First-principles data

DFT-r2SCAN predicts that a (001)-oriented Fe4YGe2 surface (space group P42/mnm, tetragonal) (terminated by Fe4YGe2 over Fe4YGe2) has a WF of 3.9 eV.
r²SCAN+rVV10 gives a (001)-oriented Bi10Ca11 surface (space group I4/mmm, tetragonal) (terminated by Bi over 4 Ca) a WF of 3.5 eV.
DFT-r2SCAN gives a (02-21)-oriented RhSr4O6 surface (space group R-3c, rhombohedral) (terminated by O over O, Sr2O (out of Sr2O2) and O) a WF of 3.9 eV.
DFT-r2SCAN gives a (001)-oriented Zn5NiHf surface (space group P4/mmm, tetragonal) (terminated by 2 Zn over Ni) a WF of 3.7 eV.
DFT-r2SCAN predicts that a (001)-oriented MgN3O9 surface (space group Cc, monoclinic) (terminated by Mg over 3 O) has a WF of 8.5 eV.
DFT-r2SCAN predicts that a (110)-oriented L21 MnRh2Ge surface (terminated by MnRh2Ge over MnRh2Ge) has a WF of 4.7 eV.
DFT-r2SCAN predicts that a (110)-oriented CoYSi2 surface (space group Cmcm, orthorhombic) (terminated by Y over Si) has a WF of 3.3 eV.
DFT-r2SCAN gives a (312)-oriented Al3Mo surface (space group C2/m, monoclinic) (terminated by Al3Mo over Al3Mo) a WF of 4.4 eV.